{"formula": "dangling bond on a silicon atom with two nitrogen and one oxygen nearest neighbors, in the vicinity of the Si4O5N2/Si(001) interface", "case": "1.9 Å into the amorphous Si4O5N2 from interface 1, total charge 0, reaction: Si-H → bare Si + H on a nearby anion", "xc": "RPBE", "remark": "one path at one site in one model; not checked against measurements", "activation energy of the forward reaction [eV]": 3.07, "reverse barrier [eV]": 0.57, "energy of the final state relative to the initial state [eV]": 2.50}
{"formula": "three-Ga-backed N dangling-bond trap near Si3N4 on polar-face GaN", "case": "0.9 Å into the GaN from interface 2, the N face, (000-1), of GaN against Si3N4, total charge 0, reaction: N-H + H′2 → N-H′ + HH′", "xc": "HISS", "remark": "one path at one site in one model; more than one step, with one saddle converged; not checked against measurements", "activation energy of the forward reaction [eV]": 2.31, "reverse barrier [eV]": 1.64}
{"formula": "an O vacancy near the interface of monoclinic HfO2(001) on amorphous SiO2", "case": "0.2 Å into the monoclinic HfO2 from interface 1, total charge +1, reaction: H in the O vacancy → the vacancy + H on a nearby anion", "xc": "HISS", "remark": "one path at one site in one model; a route with other bond changes is lower; an end point may not be fully relaxed; the path dips below its start; not checked against measurements", "activation energy of the forward reaction [eV]": 2.41}
{"formula": "Si dangling bond backed by two C and one N near the nitrided SiO2/4H-SiC(11-20) interface", "case": "0.6 Å into the 4H-SiC from interface 2, total charge -1, reaction: Si-H + H in a bond of the channel → bare Si + H2", "xc": "HSE06", "remark": "one path at one site in one model; the bonds that change differ from those named; this method missed its lab check", "activation energy of the forward reaction [eV]": 1.56, "reverse barrier [eV]": 0.52, "energy of the final state relative to the initial state [eV]": 1.05}
{"formula": "regular silicon-silicon bond close to the Si(001)/nitrided SiO2 interface", "case": "1.2 Å into the Si from interface 1, total charge +1, reaction: Si-H-Si → Si-Si + H on a nearby anion", "xc": "HSE06", "remark": "one path at one site in one model; not checked against measurements", "activation energy of the forward reaction [eV]": 2.06, "reverse barrier [eV]": 1.71, "energy of the final state relative to the initial state [eV]": 0.36}
{"formula": "Si dangling bond back-bonded to two Si atoms and one O atom near the interface of the HfO2/nitrided SiO2/Si(001) stack", "case": "0.4 Å into the Si from interface 1, the upper (001) face of Si against SiO2, total charge 0, reaction: Si• + H2 → Si-H + H", "xc": "r2SCAN+rVV10", "remark": "one path at one site in one model; the released atom ends up bonded, not free; the same calculation in HSE06 missed its lab check", "activation energy of the forward reaction [eV]": 0.84}
{"formula": "SiO2 on Si0.5Ge0.5(001) strained to Si", "case": "Si dangling bond (backed by two Si and one Ge, a centre of the Pb family) near the interface, 0.9 Å into the Si0.5Ge0.5 from interface 1, total charge 0, reaction: Si• + H2 → Si-H + H", "xc": "r²SCAN", "remark": "one path at one site in one model; the released atom ends up bonded, not free; the reactants have a lower arrangement; the same calculation in HSE06 missed its lab check", "activation energy of the forward reaction [eV]": 1.08}
{"formula": "a regular Si-O bond near the interface of SiO2 on Si0.75Ge0.25(001) strained to Si", "case": "0.6 Å into the Si0.75Ge0.25 from interface 1, total charge 0, reaction: Si-O + H2 → Si-H + H-O", "xc": "r2SCAN+rVV10", "remark": "one path at one site in one model; the reactants have a lower arrangement; not checked against measurements", "activation energy of the forward reaction [eV]": 2.35, "energy of the final state relative to the initial state [eV]": 1.75}
{"formula": "a regular O atom near the interface of amorphous HfO2 on amorphous InGa3Zn2O8", "case": "0.1 Å into the amorphous HfO2 from interface 2, total charge +1, reaction: O-H → H on another O, sought towards the channel's middle", "xc": "r²SCAN", "remark": "one path at one site in one model; not checked against measurements", "activation energy of the forward reaction [eV]": 0.07, "reverse barrier [eV]": 0.58, "energy of the final state relative to the initial state [eV]": -0.51}
{"formula": "a-HfO2/a-Al2O3 interface with a nearby oxygen vacancy", "case": "0.1 Å into the amorphous Al2O3 from interface 1, total charge 0, reaction: the O vacancy + H2 → 2 H on its cations", "xc": "HSE06", "remark": "one path at one site in one model; more than one step, with one saddle converged; a lower spin state wasn't relaxed; not checked against measurements", "activation energy of the forward reaction [eV]": 0.96, "reverse barrier [eV]": 2.17}
{"formula": "regular O atom near the interface of amorphous SiO2 on β-Ga2O3(-201)", "case": "1.3 Å into the amorphous SiO2 from interface 2, total charge +1, reaction: among the atoms of O-H, a step that breaks Ga-O, Ga-O and O-H and forms O-H", "xc": "r²SCAN", "remark": "one path at one site in one model; a more direct path may be much lower; not checked against measurements", "activation energy of the forward reaction [eV]": 0.76}
{"formula": "single oxygen vacancy near the interface between (100)-oriented orthorhombic Hf0.5Zr0.5O2 and the amorphous SiO2 beneath it", "case": "0.3 Å into the orthorhombic Hf0.5Zr0.5O2 from interface 1, total charge +2, reaction: H in the O vacancy + H on a nearby anion → the vacancy + H2", "xc": "r²SCAN", "remark": "one path at one site in one model; an end point may not be fully relaxed; more than one step, with one saddle converged; not checked against measurements", "activation energy of the forward reaction [eV]": 0.26}